DFT results

When R-stacked bilayer H-MoTe2 along the AbA BcB → AbA CaC sliding path (+4% in-plane biaxial strain, sites labeled bottom to top, uppercase for anions and lowercase for cations) is calculated with LDA (remark: not checked against measurements; the LDA lacks long-range dispersion), the interlayer binding energy is 15.00 meV/Å².